First-principles data

| Crystal | Symmetry | System | Method | Remark | Result |
|---|---|---|---|---|---|
| monoclinic O$_{2}$Zr | - | F in an interstitial position next to Ga at the Zr position | PBE0 | F_i can rearrange into a lower defect | binding energy E$_{b}$ for (Ga$_\text{Zr}$–F$_\text{i}$)′′ formed from Ga$_\text{Zr}$′ + F$_\text{i}$′ (positive if bound) 0.19 eV |
| GaInO$_{4}$Zn | P2/m | N at the O position next to Li at the Zn position, an ordered alloy | PBE0 | N_O(+4) may not be converged | binding energy E$_{b}$ for (Li$_\text{Zn}$–N$_\text{O}$)$^{•••}$ formed from Li$_\text{Zn}$′ + N$_\text{O}^{••••}$ (positive if bound) 0.94 eV |
| C | Fd$\bar{3}$m | C self-interstitial next to substitutional Ge | HSE | - | binding energy E$_{b}$ for (Ge$_\text{C}$–C$_\text{i}$)$^{•}$ formed from Ge$_\text{C}^{×}$ + C$_\text{i}^{•}$ (positive if bound) 1.23 eV; binding energy E$_{b}$ for (Ge$_\text{C}$–C$_\text{i}$)$^{×}$ formed from Ge$_\text{C}^{×}$ + C$_\text{i}^{×}$ (positive if bound) 1.38 eV; binding energy E$_{b}$ for (Ge$_\text{C}$–C$_\text{i}$)′ formed from Ge$_\text{C}^{×}$ + C$_\text{i}$′ (positive if bound) 2.55 eV |
| 4H-CSi | - | C vacancy next to N at the C position | r²SCAN | - | binding energy E$_{b}$ for (N$_\text{C}$–V$_\text{C}$)$^{•••}$ formed from N$_\text{C}^{•}$ + V$_\text{C}^{••}$ (positive if bound) -0.87 eV; binding energy E$_{b}$ for (N$_\text{C}$–V$_\text{C}$)$^{••}$ formed from N$_\text{C}^{•}$ + V$_\text{C}^{•}$ (positive if bound) -0.34 eV; binding energy E$_{b}$ for (N$_\text{C}$–V$_\text{C}$)$^{•}$ formed from N$_\text{C}^{•}$ + V$_\text{C}^{×}$ (positive if bound) 0.15 eV; binding energy E$_{b}$ for (N$_\text{C}$–V$_\text{C}$)$^{×}$ formed from N$_\text{C}^{•}$ + V$_\text{C}$′ (positive if bound) 1.12 eV; binding energy E$_{b}$ for (N$_\text{C}$–V$_\text{C}$)′ formed from N$_\text{C}^{•}$ + V$_\text{C}$′′ (positive if bound) 1.75 eV |
| sapphire (Al$_{2}$O$_{3}$) | - | Zn at the Al position next to La at the Al position | r²SCAN | La_Al–Zn_Al(+3) may not be converged; the host may rearrange around La_Al–Zn_Al(+3) | binding energy E$_{b}$ for (La$_\text{Al}$–Zn$_\text{Al}$)$^{•••}$ formed from La$_\text{Al}^{••}$ + Zn$_\text{Al}^{•}$ (positive if bound) -0.40 eV |
| MgO | Fm$\bar{3}$m | Ti at the Mg position next to B at the Mg position | r²SCAN | B_Mg–Ti_Mg can rearrange into a lower defect | binding energy E$_{b}$ for (B$_\text{Mg}$–Ti$_\text{Mg}$)$^{•••}$ formed from B$_\text{Mg}^{•}$ + Ti$_\text{Mg}^{••}$ (positive if bound) 0.09 eV; binding energy E$_{b}$ for (B$_\text{Mg}$–Ti$_\text{Mg}$)$^{••}$ formed from B$_\text{Mg}^{•}$ + Ti$_\text{Mg}^{•}$ (positive if bound) 0.14 eV; binding energy E$_{b}$ for (B$_\text{Mg}$–Ti$_\text{Mg}$)$^{•}$ formed from B$_\text{Mg}^{•}$ + Ti$_\text{Mg}^{×}$ (positive if bound) 0.22 eV; binding energy E$_{b}$ for (B$_\text{Mg}$–Ti$_\text{Mg}$)$^{×}$ formed from B$_\text{Mg}^{×}$ + Ti$_\text{Mg}^{×}$ (positive if bound) 0.18 eV; binding energy E$_{b}$ for (B$_\text{Mg}$–Ti$_\text{Mg}$)′ formed from B$_\text{Mg}$′ + Ti$_\text{Mg}^{×}$ (positive if bound) 0.86 eV |
| diamond cubic Si | Fd$\bar{3}$m | Cr in an interstitial position next to substitutional Al | HSE | - | binding energy E$_{b}$ for E$_{F}$ at the VBM (positive if bound) 0.90 eV; binding energy E$_{b}$ for E$_{F}$ at midgap (positive if bound) 0.63 eV; binding energy E$_{b}$ for E$_{F}$ at the CBM (positive if bound) 0.63 eV; binding energy E$_{b}$ for neutral pair from neutral constituents (positive if bound) 1.77 eV |
| zinc-blende GaSb | - | Si at the Sb position next to Si at the Sb position | HSE | - | binding energy E$_{b}$ for (Si$_\text{Sb}$–Si$_\text{Sb}$)′′ formed from Si$_\text{Sb}$′ + Si$_\text{Sb}$′ (positive if bound) -0.25 eV |
| monoclinic HfO2 | P21/c | Lu on Hf's site next to Zr on Hf's site | PBE0 | - | binding energy E$_{b}$ for (Lu$_\text{Hf}$–Zr$_\text{Hf}$)$^{•}$ formed from Lu$_\text{Hf}^{•}$ + Zr$_\text{Hf}^{×}$ (positive if bound) 0.01 eV; binding energy E$_{b}$ for (Lu$_\text{Hf}$–Zr$_\text{Hf}$)$^{×}$ formed from Lu$_\text{Hf}^{×}$ + Zr$_\text{Hf}^{×}$ (positive if bound) 0.00 eV; binding energy E$_{b}$ for (Lu$_\text{Hf}$–Zr$_\text{Hf}$)′ formed from Lu$_\text{Hf}$′ + Zr$_\text{Hf}^{×}$ (positive if bound) 0.02 eV |
| α-quartz O$_{2}$Si | P3$_{2}$21 | Mg at the Si position next to As at the Si position | r²SCAN | - | binding energy E$_{b}$ for (As$_\text{Si}$–Mg$_\text{Si}$)$^{×}$ formed from As$_\text{Si}^{•}$ + Mg$_\text{Si}$′ (positive if bound) 1.71 eV; binding energy E$_{b}$ for (As$_\text{Si}$–Mg$_\text{Si}$)′ formed from As$_\text{Si}^{•}$ + Mg$_\text{Si}$′′ (positive if bound) 2.65 eV |
| wurtzite GaN | P6$_{3}$mc | Sc at the Ga position next to As at the N position | HSE | - | binding energy E$_{b}$ for (As$_\text{N}$–Sc$_\text{Ga}$)$^{••}$ formed from As$_\text{N}^{•}$ + Sc$_\text{Ga}^{×}$ + h⁺ (positive if bound) -0.01 eV; binding energy E$_{b}$ for (As$_\text{N}$–Sc$_\text{Ga}$)$^{•}$ formed from As$_\text{N}^{•}$ + Sc$_\text{Ga}^{×}$ (positive if bound) -0.05 eV; binding energy E$_{b}$ for (As$_\text{N}$–Sc$_\text{Ga}$)$^{×}$ formed from As$_\text{N}^{×}$ + Sc$_\text{Ga}^{×}$ (positive if bound) -0.15 eV |
| cubic Y2O3 | Ia-3 | Al on Y's site next to Si on Y's site | PBE0 | some electrons of Al_Y–Si_Y(-2) may be the host's own | binding energy E$_{b}$ for (Al$_\text{Y}$–Si$_\text{Y}$)′′ formed from Al$_\text{Y}$′ + Si$_\text{Y}$′ (positive if bound) 0.36 eV |
| alpha-OSn | - | Y at the Sn position next to Ga at the Sn position | HSE | - | binding energy E$_{b}$ for E$_{F}$ at the VBM (positive if bound) 0.68 eV; binding energy E$_{b}$ for E$_{F}$ at midgap (positive if bound) 0.45 eV; binding energy E$_{b}$ for E$_{F}$ at the CBM (positive if bound) 0.42 eV; binding energy E$_{b}$ for neutral pair from neutral constituents (positive if bound) 0.80 eV |
| Si2N2O | Cmc21 | B on Si's site next to F on O's site | PBE0 | - | binding energy E$_{b}$ for (B$_\text{Si}$–F$_\text{O}$)$^{×}$ formed from B$_\text{Si}$′ + F$_\text{O}^{•}$ (positive if bound) 2.80 eV |
| zinc-blende InP | - | Zn at the In position next to Sn at the In position | r²SCAN | - | binding energy E$_{b}$ for (Sn$_\text{In}$–Zn$_\text{In}$)$^{×}$ formed from Sn$_\text{In}^{•}$ + Zn$_\text{In}$′ (positive if bound) 0.29 eV |
| β-N$_{4}$Si$_{3}$ | - | Ge at the Si position next to C at the Si position | HSE | - | binding energy E$_{b}$ for (C$_\text{Si}$–Ge$_\text{Si}$)$^{•}$ formed from C$_\text{Si}^{•}$ + Ge$_\text{Si}^{×}$ (positive if bound) 0.27 eV; binding energy E$_{b}$ for (C$_\text{Si}$–Ge$_\text{Si}$)$^{×}$ formed from C$_\text{Si}^{×}$ + Ge$_\text{Si}^{×}$ (positive if bound) 0.15 eV; binding energy E$_{b}$ for (C$_\text{Si}$–Ge$_\text{Si}$)′ formed from C$_\text{Si}$′ + Ge$_\text{Si}^{×}$ (positive if bound) 0.34 eV; binding energy E$_{b}$ for (C$_\text{Si}$–Ge$_\text{Si}$)′′ formed from C$_\text{Si}$′′ + Ge$_\text{Si}^{×}$ (positive if bound) 0.36 eV |